First-principles data

r²SCANh predicts that NaLiS (space group P4/nmm) has a width of the stable potential window against sodium of 1.89 V. PBEsol+DMFT at 600 K with a fixed double counting, paramagnetic gives Nb2CoC2 (space group I4/mmm) (double counting: fixed, bands: pbesol, kelvin: 600) an energy gap from paramagnetic DMFT of 0.0 eV, a DFT+DMFT mass enhancement factor of 3.83, a Sommerfeld coefficient γ per formula unit from DMFT of 62.4 mJ/(mol K²), a max. long-lived local moment m_z (DMFT, PM phase) of 0.86 μB and a largest equal-time local moment ⟨m_z²⟩^(1/2) from dynamical mean-field theory (DMFT) of 1.66 μB. PBEsol+DMFT at 600 K with U = 7 eV and a fixed double counting, paramagnetic predicts that Ni2Pd3 (space group I4/mmm) (u: 7.0, double counting: fixed, kelvin: 600) has an energy gap from paramagnetic DMFT of 0.0 eV, a DFT+DMFT mass enhancement factor of 2.10, a Sommerfeld coefficient γ per formula unit from DMFT of 70.4 mJ/(mol K²), a max. long-lived local moment m_z (DMFT, PM phase) of 0.60 μB and a largest equal-time local moment ⟨m_z²⟩^(1/2) from dynamical mean-field theory (DMFT) of 1.08 μB. r²SCAN predicts that LiZn2ScS4 (space group R-3m) has a ρ_calc of 3.40 g/cc, an energy above the lowest-energy combination of other phases of 53 meV atom⁻¹ and a cohesive energy (E_coh) of 4.00 eV per atom. r²SCAN predicts that L21 Pd2TiIn has an incompressibility of 158 GPa. r²SCAN+U gives AuHfTiO5 (space group P21/c) a V/N of 12.6 A^3/atom. r²SCAN gives Sr2HfReO6 (space group Fm-3m) a ρ_calc of 7.95 g/cc, an energy above the lowest-energy combination of other phases of 53 meV atom⁻¹ and a cohesive energy (E_coh) of 6.41 eV per atom. r²SCAN predicts that ordered Sn0.25Si0.75 (space group Cmmm) has a V/N of 22.7 A^3/atom. r²SCAN+U gives MnCrRuO6 (space group P42nm) a total magnetic moment per atom of 0.33 μ_B/atom. r²SCAN gives TmSc3O6 (space group Pcca) (remark: 4f moments left out) a total magnetic moment per atom of 0.00 μ_B/atom. r²SCAN+rVV10 predicts that La4As3 (space group I-43d) has a formation energy of -1.55 eV per atom. r²SCAN gives Ta3Pt4C (space group P4/nmm) a ρ_calc of 18.54 g/cc, an energy above the lowest-energy combination of other phases of 64 meV atom⁻¹, a cohesive energy (E_coh) of 7.50 eV per atom and a density of states at the Fermi energy of 0.37 per eV per atom.